formula & symmetry & system & theory & remark & result \\
\hline
Zr3Ag & Pm-3n & - & MS2 & - & density of states within about 0.4 eV of the Fermi level 1.122 states/eV per atom \\
tetragonal Ag₂CuSbSe₄ & I4̄2m & Li_Ag, 1 in 8 & HSE & doubtful: it includes the strain energy of another functional's geometry & substitution energy -1.84 eV \\